Simulation summary

- ordered Hf₀.₅Zr₀.₅O₂ [Cmmm, #65], Hf-site In: DFT-r2SCAN nearest-neighbor In-O distance (charge state +1) 2.08 angstrom, In dopant offset from the lattice site at q = +1 0.19 angstrom